Calculated properties

reduced-density amorphous InGaZnO4 (ρ = 4.75 g cm⁻³), In atom (bonded to 6 O at 2.15 to 2.32 Å), defect-free, quenched sample 7; HSE06 on r²SCAN geometries (remark: such values missed their lab check, which had only other elements; a learned potential made the glass); quadrupole coupling C_Q of ¹¹⁵In: -159 MHz